First-principles data

- Sc5BN6 in P2/m: DFT-HSE06 volume 11 Å³ per atom